When the reaction O-Al(iBu)2* → O-AlH(iBu)* + Me2C=CH2 (β-hydride elimination; following O-H* + Al(iBu)3 → O-Al(iBu)2* + isobutane; the grafted Al is bonded to one O and one OH of the surface) on (101) face of α-cristobalite (SiO2) bearing 4.9 single silanols (≡Si–OH) per square nanometre (cell area 1.63 nm²) is calculated with r²SCAN+rVV10, the product bond length r(Al–H) for the newly formed bond is 1.59 angstrom.
We ran DFT-HSE06 on N_i point defect near the SiO2-on-Si3N4 interface (1.7 Å from interface 1 in a-SiO2, bonded to 3 Si for q = +1 and to 2 Si for q = -3) (remark: one site in one model; includes a wider rearrangement of the stack; the defect moves or rebonds away from this site; not converged with the cell's size; its depth differs with its charge; this method missed its lab check) and found that its thermodynamic transition level ε(-1/-3) relative to the valence band maximum of amorphous SiO2 is 4.23 eV and its trap depth below the conduction band of amorphous SiO2, -1/-3 transition is 3.25 eV.
We ran ωB97M-V/C-PCM//B3LYP-D4 on the Si–O bond-breaking reaction of the SiO2 model cluster Si(OSiH3)3-OSiH3 with HF and HCl in water (associative route in 1 M pre-associated etchant with 3 extra explicit solvent waters) (remark: this method missed its lab check) and found that its Gibbs free energy of activation ΔG‡ at 25 °C for the greatest climb from the reactants or any previously reached minimum is 83.1 kJ mol⁻¹ and its log10 of the per-bond transition state theory rate in s⁻¹ at 25 °C with 1 M preformed etchant complex is -1.8.
We ran optB86b-vdW on r²SCAN geometries on Mn migration by the vacancy mechanism in TiSi (space group Pnma) (on Ti's site, paired with a vacancy of Ti, axes b < c < a) (remark: the same calculation in r2SCAN missed its lab check) and found that its Q at fixed vacancy concentration is 2.84 eV.
We ran RPBE//rev-vdW-DF2 on the reaction Si2Cl6* → 2 SiCl3* on Si-terminated TaSi2(10-12) precovered with 11.8 Si per nm² (1.53 nm² cell) and found that its transition-state level on the energy profile, with the gas-phase reactant as zero is 2.86 eV and its ΔE_a,app (covered − clean), with gas-phase reference states is 1.19 eV.
We ran r²SCAN+rVV10 on a shorted PbTiO3-based FeCAP (P4mm phase, (001) orientation) with Cu(001) electrodes (16 cation planes thick, ending in TiO2 below and PbO above, fcc Cu strained to fit the film, abrupt single-domain model, polarized toward the top interface, at the interface that the polarization points away from) (remark: not checked against measurements; the electrode is strained by up to 8.7%) and found that its areal density of contacts between oxygen in the film and copper in the electrode is 13.3 per nm², its length of the shortest contact between oxygen in the film and copper in the electrode is 1.92 angstrom, its average length of interfacial contacts between O atoms of the film and Cu atoms of the electrode is 1.92 angstrom, its areal density of contacts between titanium in the film and copper in the electrode is 26.6 per nm², its length of the shortest contact between titanium in the film and copper in the electrode is 2.97 angstrom and its average length of interfacial contacts between Ti atoms of the film and Cu atoms of the electrode is 2.97 angstrom.
We ran LAK on r²SCAN geometries on a Zn atom (bonded to 5 O at 2.01 to 2.36 Å) in amorphous phase of In-Ga-Zn-O with 1:3:6 cation stoichiometry (quenched structure 5, no defects) (remark: such values missed their lab check; a learned potential made the glass) and found that its ⁶⁷Zn quadrupolar coupling constant C_Q is 16.9 MHz.
When one impact of a neutral 25 eV Kr atom on bare monoclinic HfO2(-111) (incident along the normal, aimed at a point 0.1 Å from the highest Hf atom, on a line that passes 1.69 Å from O at the top and 0.10 Å from Hf 0.9 Å below the top, slab at 0 K, depths below the host's highest atom, negative above it) is calculated with r²SCAN molecular dynamics (remark: the total energy wasn't well conserved; one trajectory, not a mean), the slab kinetic energy at 58.7 fs is 15.36 eV, the slab kinetic energy at 76.7 fs is 12.60 eV, the slab kinetic energy at 94.4 fs is 8.59 eV, the slab kinetic energy at 112.7 fs is 6.82 eV, the slab kinetic energy at 155.2 fs is 5.56 eV and the slab kinetic energy at 615.7 fs is 5.22 eV.
When HCOOH(a) → HCO(a) + OH(a) on Rh(211) precovered with 2.8 × 10¹⁴ CH2CHCH2/cm² (supercell area of 1.07 nm²) is calculated with harmonic transition-state theory on r²SCAN+rVV10//rev-vdW-DF2 (remark: the same calculation in rev-vdW-DF2 missed its lab check on clean surfaces' barriers; an adsorbed state may be short-lived; the layer rearranges into a higher form than its reference, and a lower one may exist; the slab's lower magnetic state isn't used), the base-10 logarithm of the per-site reverse rate constant in s⁻¹ at 300 °C and unit coverages is 3.5.
When a Be-on-Ga substitution adjacent to a Mg-on-Ga substitution (BeGa–MgGa) in β-gallium(III) oxide (space group C2/m) (charge -1, spin 1/2, on the Ga site with 4 O at a mean 1.84 Å and the Ga site with 6 O at a mean 2.00 Å, about C1 symmetry, nucleus: Ga with 4 O at 1.81 to 1.91 Å, 1.91 Å from the atom with the most spin) is calculated with DD-PBE0 on HSE06 geometries (remark: the isotropic part lacks core polarization), the ⁶⁹Ga isotropic hyperfine coupling is -80.3 MHz and the Ga-69 dipolar hyperfine constant A_dip (A∥ = A_iso + 2A_dip) is -1.39 MHz.
When a S-on-As substitution adjacent to a Ga monovacancy (SAs–VGa) in gallium arsenide (charge -1, spin 1/2, about Cs symmetry, nucleus: Ga with 4 As at 2.43 to 2.48 Å, 2.43 Å from the atom with the most spin, mean of 2 alike) is calculated with DFT-HSE06 (remark: rough, as it's sensitive to the k-mesh; the isotropic part lacks core polarization), the ⁶⁹Ga isotropic hyperfine coupling is -34.7 MHz and the Ga-69 dipolar hyperfine constant A_dip (A∥ = A_iso + 2A_dip) is 2.26 MHz.
When an unsupported 1.05-nm-thick nanosheet with (11-20) faces, made of Al3Pd2 (space group P-3m1) (5-layer slab) is calculated with PBEsol on rescaled r²SCAN geometries (remark: not checked against measurements), the excess energy with respect to bulk at 0 K is 0.287 eV/atom and the excess energy normalized by the nominal surface area at 0 K is 1.53 J/m^2.
We ran rev-vdW-DF2 with spin-orbit coupling on a stack of two WSSe monolayers with opposing dipoles (S-W-Se/Se-W-S) in the AbA BcB arrangement (under -4% biaxial strain, stacking listed bottom to top, anions in uppercase) (remark: not checked against measurements) and found that its theoretical bandgap energy is 1.1 eV.
We ran rev-vdW-DF2 on HCO adsorbed on Ru(0001) precovered with 4.9 C2H5 per nm² (1.02 nm² cell) (remark: the layer has a lower arrangement that the search missed; the search may have missed a lower arrangement of the layer) and found that its minimum bond length from adsorbed-species carbon to surface ruthenium is 1.97 angstrom, its minimum bond length from adsorbed-species oxygen to surface ruthenium is 2.17 angstrom, its carbon–hydrogen bond length in the adsorbate is 1.12 angstrom and its carbon–oxygen bond length in the adsorbate is 1.28 angstrom.
We ran DFT-r2SCAN on Nb7B4C4 (space group Immm) (r2SCAN-relaxed structure, a < b < c) and found that its ballistic-limit conductance per cross-sectional area, current crossing the (111) plane is 0.430 ×10¹⁵ S/m².
When V_O near the interfaces of a ZrO2/SiO2 bilayer on Si(001) (0.8 Å into the amorphous SiO2 from interface 3, the second interface of SiO2 with ZrO2, at a site bonded to 1 Si + 2 Zr, Fermi level at the VBM of Si, against O2 molecules) is calculated with DFT-HSE06 (remark: one site in one model; not checked against measurements), the defect formation energy in charge state +1 is 5.64 eV and the defect formation energy in charge state -1 is 7.33 eV.
When an O atom (bonded to 2 In and 2 Ga; 3.32 Å from the defect) at interstitial H (charge +1; as a hydroxyl; nearest metals Ga at 2.6 Å, In at 2.7 Å, In at 2.7 Å, Zn at 3.2 Å and Ga at 3.2 Å) in amorphous phase of In-Ga-Zn-O with 2:3:1 cation stoichiometry is calculated with HSE06 on r²SCAN geometries (remark: such values missed their lab check; a learned potential made the glass; includes a lasting rearrangement of the glass), the nuclear quadrupole coupling constant C_Q of ¹⁷O is 3.00 MHz.
When interstitial Cl in amorphous HfO2 and amorphous SiO2 layers between TiN(001) electrodes, with O in excess by 1.7 per nm² (2.3 Å from the electrode's outer plane at interface 1 (with the amorphous HfO2), 8.6×10¹³ per cm²) is calculated with DFT-r2SCAN (remark: one site in one model; the defect moves or rebonds away from this site; includes a wider rearrangement of the stack; not checked against measurements), the E_f at the electrode's E_F (Cl2 molecule reference) is -2.36 eV.
When SiH2I adsorbed on the N(CH3)2-precovered, Si-terminated C54-TiSi2(111) surface (3.7 N(CH3)2/nm²) (supercell area of 1.36 nm²) is calculated with optB88-vdW//rev-vdW-DF2 (remark: the same calculation in rev-vdW-DF2 missed its lab check on clean surfaces), the formation energy w.r.t. SiH4(g) + HI(g) + H2(g) is -1.08 eV and the ΔΔE_ads vs. clean surface (positive = weaker binding) is 0.37 eV.
When the etch step (*Si)2SiCl2 + HCl(g) → (*Si)SiCl3 + *SiH (HCl breaking the Si-Si back bond; once the site has reacted with 1 HCl) on Si0.5Ge0.5(100)-(2×1), with one Cl on each dimer atom (at the Si that starts bonded to Cl at 2.06, Cl at 2.07, Si at 2.36 and Si at 2.38 Å, whose 2.38 Å bond breaks, 1.22 nm² cell) is calculated with rev-vdW-DF2//r²SCAN+rVV10 (remark: not checked against measurements; includes the strain of a crowded layer; one random arrangement of the alloy), the ΔE_ads prior to reaction (< 0 when bound) is -0.17 eV and the relative energy of the product at the best site found (separated reactants as zero) is -0.64 eV.
When the reaction Hf(NH3)CpCl* → Hf(NH3)(Cp)* + Cl* on Hf/N-terminated HfN(100) is calculated with r²SCAN+rVV10//rev-vdW-DF2 (remark: this method puts whole depositions too far uphill), the ΔE_r (each adsorbed species calculated separately) is 0.33 eV.
When a W-on-Hf substitution adjacent to the H interstitial (W_Hf–H_i) in HZO (space group Pc) (total spin moment of 1 μB in the 0 charge state and 2 μB in the -1 charge state, with a metastable structure in the 0 charge state) is calculated with DFT-HSE06 (remark: such values missed their lab check), the reorganisation energy λ for q = 0, starting at the q = -1 equilibrium geometry is 1.09 eV, the Huang–Rhys factor on the q = 0 potential energy surface, starting from the q = -1 structure is 24, the effective vibrational energy ħΩ of the charge 0 state along the 0/-1 configuration coordinate is 39 meV, the reorganisation energy λ for q = -1, starting at the q = 0 equilibrium geometry is 1.11 eV, the Huang–Rhys factor on the q = -1 potential energy surface, starting from the q = 0 structure is 26 and the effective vibrational energy ħΩ of the charge -1 state along the 0/-1 configuration coordinate is 37 meV.
We ran ωB97M-V/SMD//B3LYP-D4 on the intermediate in the aqueous oxidation of the Si-H bond of SiH(SiH3)F-H (a cluster model of silicon) by peracetic acid (3 further explicit waters, etchant at 1 mol/L, multistep oxidation; at this point: adduct) and found that its WBI(Si–H_leaving) is 0.90, its partial charge on the central Si from IAO population analysis is 0.92 e, its leaving H atom charge (IAO) is -0.19 e and its Wiberg bond index of the newly formed Si–O bond is 0.37.
We ran LAK with a full core hole on r²SCAN geometries on an O atom (neighbours Zn at 1.91 Å (which has 4 O), Zn at 1.97 Å (4 O), Zn at 1.99 Å (4 O), Zn at 2.05 Å (5 O)) in amorphous Ga-Zn oxide (Ga:Zn = 1:5) (defect-free, quenched sample 1, 1 eV broadening, energy scale calibrated to ZnO's measured peak) (remark: not checked against measurements; a learned potential made the glass) and found that its X-ray absorption cross-section σ at O K-edge peak 1 of 2 is 0.84 Mb and its peak absorption cross section at the oxygen K edge (2nd peak out of 2) is 1.19 Mb.
When an O atom (bonded to 1 Ga and 3 Zn; 3.90 Å from the defect) at an O vacancy holding one H (charge -1; as H on metal; the missing O was bonded to 1 Ga and 3 Zn; nearest metals Zn at 1.7 Å, Ga at 1.9 Å, Zn at 1.9 Å, Zn at 2.0 Å and Zn at 3.5 Å) in amorphous Ga-Zn oxide (Ga:Zn = 1:2) is calculated with HSE06 on r²SCAN geometries (remark: such values missed their lab check; a learned potential made the glass; it may ionize in a larger cell; metals trap two of the electrons, and in HSE06 such forms are almost never as stable as charge +1), the nuclear quadrupole coupling constant C_Q of ¹⁷O is 2.97 MHz.
We ran ωB97X-D3(BJ) on the transition state of the gas-phase reaction HfCp2Cl2 + SiH(OSiH3)3 → HfHCpCl2 + Si(OSiH3)3(cyclo[CHCHCHCHCH]) (singlet path; second reactant: a molecular model of a hydride; surface modeled: silica) and found that its magnitude of ν_imag is 58 cm^-1, its r(Hf–Si) for the extra bond linking the two reactants is 3.53 angstrom, its Mayer bond order for the additional inter-reactant Hf-Si bond is 0.13, its r(C–Si) for the extra bond linking the two reactants is 2.59 angstrom, its Mayer bond order for the additional inter-reactant C-Si bond is 0.17 and its net charge of the first reactant fragment from Hirshfeld population analysis is 0.26 e.
When an In atom (bonded to 6 O; 3.57 Å from the defect) at an O vacancy holding one H (charge +1; as H on metal; the missing O was bonded to 3 In and 1 Zn; nearest metals Zn at 2.0 Å, In at 2.3 Å, In at 2.4 Å, In at 2.8 Å and In at 2.8 Å) in amorphous phase of In-Ga-Zn-O with 5:1:6 cation stoichiometry is calculated with HSE06 on r²SCAN geometries (remark: such values missed their lab check, which had only other elements; a learned potential made the glass), the C_Q (e²qQ/h) of ¹¹⁵In is 228 MHz.
We ran r²SCAN on HSE06 geometries on a Mg-on-Al substitution (MgAl) in θ-aluminum oxide (space group C2/m) (charge +1, spin 1, on the Al site with 6 O at a mean 1.93 Å, about Cs symmetry, nucleus: Al with 6 O at 1.87 to 1.97 Å, 1.97 Å from the atom with the most spin, mean of 2 alike) and found that its e²qQ/h of ²⁷Al is 3.51 MHz and its Voronoi atomic spin population ρ is -0.006 electrons.
When Al on La's site next to interstitial H in hexagonal La2O3 (space group P-3m1) (charge 0, spin 1/2, about C1 symmetry, nucleus: La with 7 O at 2.33 to 2.76 Å, 6.75 Å from the atom with the most spin) is calculated with PBEsol on HSE06 geometries (remark: this charge is never the stable one; the cell is far too small for this state), the Voronoi atomic spin population ρ is 0.007 electrons.
When the reaction Ir(EtCp)(cod)* → Ir(cyclo[C(CHCH3)CHCHCHCH])(cod)* + H* on Ir(211) precovered with 7.7 CO per nm² (1.82 nm² cell, cod: 1,5-cyclooctadiene) is calculated with optB88-vdW//rev-vdW-DF2 (remark: the same calculation in rev-vdW-DF2 missed its lab check on clean surfaces' barriers; the clean surface was searched harder than the layer; it binds differently on the clean surface), the ΔE_a,app (covered − clean), with gas-phase reference states is 1.95 eV.
When the loss of one I atom from adsorbed MoO2I2 to the Mo(111) surface, leaving MoO2I* and I* is calculated with r²SCAN+rVV10//rev-vdW-DF2 (remark: the same calculation in rev-vdW-DF2 missed its lab check; it probably has a faster way to split), the transition-state level on the energy profile, with the gas-phase reactant as zero is -7.45 eV.
We ran r²SCAN+rVV10 on a single Mg atom adsorbed on Al(111) (unreacted on the surface) (remark: this method missed its lab check) and found that its adatom binding energy E_b, free-atom reference (positive = bound) is 1.23 eV.